We ran PBEsol on HSE06 geometries on the Os_Ga defect in GaN (charge 0, spin 1/2, about Cs symmetry, nucleus: Ga with 4 N at 1.94 to 1.97 Å, 3.32 Å from the atom with the most spin, mean of 2 alike) (remark: the isotropic part lacks core polarization) and found that its isotropic hf interaction constant a of ⁶⁹Ga is 41.7 MHz and its dipolar hyperfine coupling T(⁶⁹Ga) (A∥ = A_iso + 2T) is 1.42 MHz.